Within r2SCAN+rVV10, a Mo dopant on a Ta site in rhombohedral ordered LiTa₀.₅Nb₀.₅O₃ (R3) (1 in 4) is found to have a highest spin magnetic moment among all atomic sites of 0.702 Bohr magnetons.
Within DFT (LDA), a 2D sheet of rhombohedral MnTiI₆ (R3) (2 layers) is found to have a highest spin magnetic moment among all atomic sites of 4.064 Bohr magnetons.
Within DFT (PBEsol), MnGa2S4 (I-4) is found to have a highest spin magnetic moment among all atomic sites of 4.477 Bohr magnetons.
Within r2SCAN+rVV10, a neutral As monovacancy in tetragonal B₂SbAs (P4̄m2) (32-atom cell) is found to have a highest spin magnetic moment among all atomic sites of 0.113 Bohr magnetons.